{"formula": "Sr2IrGa", "sg": "R3m", "xc": "vdW-DF-cx", "mean atomic volume [Å³/atom]": 31}
{"formula": "Al5P3Sb2", "sg": "R3m, #160", "xc": "MS0", "mean atomic volume [Å³/atom]": 24}
{"formula": "B2NP", "sg": "I-42d, #122", "case": "biaxially strained by -3.6% in the (001) plane, cell otherwise fixed", "xc": "SevenNet-l3i5 (machine-learned potential)", "strain energy per atom [meV per atom]": 37.93, "average of the two in-plane principal stresses (tension taken as positive) [GPa]": -21.07}
{"formula": "KAg2SbSe4", "sg": "I-42m, #121", "case": "+0.5% biaxial strain parallel to (100)", "xc": "r2SCAN-L", "mean atomic volume [Å³/atom]": 29}
{"formula": "Sr2LaSbO6", "sg": "C2/m, #12", "xc": "MS2", "harmonic average of the effective mass of holes over crystal directions [m_0]": 1.570}
{"formula": "LaMnSi3", "sg": "Fmm2", "xc": "r2SCAN meta-GGA", "calculated band gap [eV]": 0.0}
{"formula": "Mo3Ru4Al", "sg": "Cmmm, #65", "case": "using the Ta3Ru4Al cell parameters", "xc": "DFT (PBEsol)", "calculated band gap [eV]": 0.0}
{"formula": "TaAu5", "sg": "C2/m, #12", "case": "at 9 GPa", "xc": "PET-OMAD-S (machine-learned potential)", "remark": "without LO-TO splitting", "maximum zone-center phonon frequency (no LO-TO splitting) [cm⁻¹]": 177}
{"formula": "CaFe2Si2", "sg": "I4/mmm", "case": "+1% uniaxial strain along [100]", "xc": "HSE12", "remark": "doubtful", "mean atomic volume [Å³/atom]": 17}
{"formula": "HgMgZn2SeTe3", "sg": "Pm", "xc": "HSE06 hybrid DFT", "largest normal-mode wavenumber at the simulation cell's Brillouin-zone center [cm⁻¹]": 279.4, "energy of mixing ΔE_mix (reference states: HgZn3SeTe3 and HgMg3SeTe3, both in space group Amm2) [meV per atom]": 14.43}
{"formula": "YZn3InO6", "sg": "R3m", "xc": "SevenNet-l3i5+D3(BJ) (machine-learned potential)", "elastic modulus C44 [GPa]": 37.14, "isotropic Poisson ratio (VRH)": 0.351, "longitudinal sound speed in the polycrystalline material [km/s]": 5.621, "transverse elastic wave velocity in the polycrystal [km/s]": 2.690, "elastic Debye temperature θD [K]": 377.6}
{"formula": "zinc blende SiGe", "case": "at 1.5 GPa", "xc": "DFT (PBEsol)", "compression modulus [GPa]": 88}
{"formula": "L12 FeCu3", "sg": "Pm-3m", "xc": "EV93", "remark": "not the ground state", "average DOS within approximately ±0.2 eV of the Fermi level [states/eV per atom]": 1.365, "mean magnitude of the group velocity on the Fermi surface [10⁵ m/s]": 1.823, "spin polarization near EF [%]": -82.65, "largest local magnetic moment (spin contribution) [μB]": 2.691}
{"formula": "PtSBr2", "sg": "P21/m, #11", "case": "+2% biaxial strain parallel to (100)", "xc": "vdW-DF-C09", "mean atomic volume [Å³/atom]": 23}
{"formula": "Pt3TeSSe4", "sg": "P3m1", "case": "+2% biaxial strain in the (0001) plane", "xc": "r2SCAN+D3(BJ)", "remark": "without LO-TO splitting", "maximum zone-center phonon frequency (no LO-TO splitting) [cm⁻¹]": 288}
{"formula": "Ta2MoCN2", "sg": "Pm, #6", "xc": "r2SCAN meta-GGA", "total EPC strength λ": 0.190, "electron mean free path at 300 K [nm]": 16.50}